Computed values

* pristine Ru(0001), reaction [C4H10O3P]H* + Hf(NMe2)4 → [C4H10O3P]Hf(NMe2)3* + HNMe2 (Hf(NMe2)4 = tetrakis(dimethylamido)hafnium) at a full inhibitor layer of butylphosphonic acid (bound by BuPO3H2 → PC4H10O3* + ½ H2; 5.7 per nm²), 1.57 nm² cell: rev-vdW-DF2//r2SCAN+rVV10 (remark: not checked against measurements; a lower path may exist; from a constrained structure, not a true saddle; the reference layer relaxed to a lower form) transition-state energy relative to the separated reactants 5.43 eV, activation barrier from the adsorbed state 5.99 eV
* gas-phase dissociative electron attachment e⁻ + MoF5(NHMe) → MoF5 + NHMe⁻: ωB97M-V//ωB97X-D3(BJ) (remark: not checked against measurements) minimum energy thermochemically required for the reaction at 0 K 1.59 eV
* dissociation step SiBrN(CH3)2(a) → N(CH3)2(a) + SiBr(a) on the Si-terminated (10-11) slab of hexagonal MoSi2: optB88-vdW//rev-vdW-DF2 (remark: the same calculation in rev-vdW-DF2 missed its lab check; the saddle has no imaginary mode on a rigid slab; the surface itself rearranges) intrinsic activation energy of the surface step, from the adsorbed reactant 0.35 eV
* (2×1) reconstruction of clean Si(001), band of the antisymmetric deformation of CH3 bonded to Si (2 modes per cell) at the reacting site after the step SiH3CH3(g) → SiH2CH3* + H* (at neighbouring atoms of two dimers in one row (bare Ge and bare Ge)), 2.4 nm² cell: rev-vdW-DF2 (remark: the product may have lower forms) ω_harm (intensity-weighted mean) 1395 1/cm
* gas-phase DI channel e⁻ + Re(O)H → 2e⁻ + ReH⁺ + O: ωB97M-V//ωB97X-D3(BJ) (remark: not checked against measurements; includes a large, rough spin-orbit shift; a ground state's spin is unsure) minimum energy thermochemically required for the reaction at 0 K 13.80 eV
* gas-phase reaction InMeF2 → InF2 + Me: a collision-limit estimate on r2SCAN-D4//PBE0-D3(BJ) (remark: not checked against measurements) log10 of the upper-bound first-order rate constant (s⁻¹) in the high-pressure limit at 200 °C -8.4, log10 of the upper-bound first-order rate constant (s⁻¹) in the high-pressure limit at 300 °C -3.7, log10 of the upper-bound first-order rate constant (s⁻¹) in the high-pressure limit at 400 °C -0.5
* gas-phase dissociative ionization e⁻ + ZnF(acac) → ZnF + acac⁺ (rearranged) + 2 e⁻, acac: acetylacetonato: PBE0-D3(BJ)//ωB97X-D3(BJ) (remark: not checked against measurements) minimum energy thermochemically required for the reaction at 0 K 12.35 eV
* amorphous Si3N4, surface groups: 4.3 NH2/nm² + 4.3 NH/nm², reaction N-H* + HfCl4 → N-HfCl3* + HCl at a full inhibitor layer of acetylacetone (enol) (bound by Hacac + NH2* → C5H7O2* + NH3; 3.4 per nm²), 1.16 nm² cell, gas at 10 Pa: transition-state theory on r2SCAN+rVV10 (remark: not checked against measurements; an unconfirmed saddle; its edge-sharing tetrahedra may be unusually reactive; one patch of a glass that a learned potential made; the slab has a lower form; with estimated vibrations) Arrhenius activation energy referenced to the adsorbed state at 250 °C 3.07 eV, log10 of the pre-exponential factor for the reaction from the adsorbed state in s⁻¹ at 250 °C 13.1, base-10 logarithm of the unimolecular rate constant from the adsorbed state in s⁻¹ at 250 °C -16.5, base-10 logarithm of the reactive sticking coefficient, 250 °C -21.1
* a-Ga-Zn-O (cation ratio Ga:Zn = 1:2), Zn atom (neighbours O at 1.97, 2.00, 2.01 and 2.05 Å; H at 1.78 Å; nearest metal Zn at 2.62 Å; 1.78 Å from the defect) at interstitial H (charge 0; as H on metal; nearest metals Zn at 1.8 Å, Zn at 1.8 Å, Zn at 2.0 Å, Zn at 2.6 Å and Ga at 2.8 Å): LAK on r2SCAN geometries (remark: a learned potential made the glass; the structure isn't a minimum in HSE06; this form is never the stable one in HSE06) spin-up minus spin-down s-electron count in the atomic PAW sphere -0.010 electrons, p-orbital spin population in the atom's PAW sphere -0.002 electrons, d-projected spin population within the atomic PAW sphere 0.074 electrons
* gas-phase reaction RuF3 + NH3 → RuF2(NH2) + HF: ωB97M(2)//PBE0-D3(BJ) (remark: not checked against measurements; a ground state's spin is unsure) reaction enthalpy at 298 K -27.5 kJ mol⁻¹
* germanium (Ge), H at an interstitial site paired with substitutional C, net spin 1 μB at charge 0 and 0 μB at charge -1, in a metastable form at charge 0: DD-r2SCAN + one-dimensional multiphonon theory with HSE06 coupling (remark: it has rearranged away from the named sites; from an extrapolated curve; near or past the s-wave limit, so it only shows fast capture; such values missed their lab check badly, and real capture can be far faster) σ_p (direct multiphonon, 300 K, q = -1) 1.6e-13 cm²
* amorphous In-Ga-Zn-O (In:Ga:Zn = 4:1:1), O atom (bonded to 4 In; 3.92 Å from the defect) at an O vacancy holding one H (charge -1; as H on metal; the missing O was bonded to 4 In; nearest metals Ga at 1.7 Å, In at 1.7 Å, In at 1.8 Å, In at 3.2 Å and Zn at 3.6 Å): r2SCAN (remark: such values missed their lab check; a learned potential made the glass; it may ionize in a larger cell; metals trap two of the electrons, and in HSE06 such forms are almost never as stable as charge +1) oxygen-17 quadrupolar coupling C_Q -2.48 MHz, EFG asymmetry parameter η 0.50
* V_OH defect (one H inside an O vacancy) in a-In-Ga-Zn-O with In:Ga:Zn = 1:4:1, charge 0, with H bonded to In at 1.83 Å, and 2.69 Å from the nearest O: r2SCAN (remark: a learned potential made the glass) Q_B(H) -0.46 e
* freestanding HfO2 membrane with (001) faces and 4 cation layers, derived from the polar oIII polymorph (Pca2_1), polar axis c, with 1 × (F⁻ added on the positive face and O replaced by F on the negative face) per 26 Å² cell: r2SCAN+rVV10 (remark: not checked against measurements; rough, as the bare film leaves this phase) reaction energy ΔE_r of the bare film with HF, releasing H2O, per pair of charges placed on the faces (negative if exothermic) -1.954 eV
* H interstitial in amorphous In-Zn-O (In:Zn = 5:1), 174-atom sample no. 7: HSE06 (relaxed in HSE06) + transition-state theory with r2SCAN prefactors (remark: a learned potential made the glass; the activation energy is too high, to judge by measurements) activation energy E_a for diffusion of the defect with charge +1 between 100 and 400 °C 1.06 eV, log D_0 (base 10, D_0 in cm²/s) from the Arrhenius relation D = D_0 exp(-E_a/kT), q = +1, 100 to 400 °C -2.5
* the reaction Pt(CH2)(CH3)2(Cp)* → Pt(CH3)2(Cp)* + CH2* on Si-terminated PtSi(011) (axes b < a < c): RPBE//rev-vdW-DF2 (remark: this method puts whole depositions too far uphill) energy change of the surface reaction, each species adsorbed on its own 0.25 eV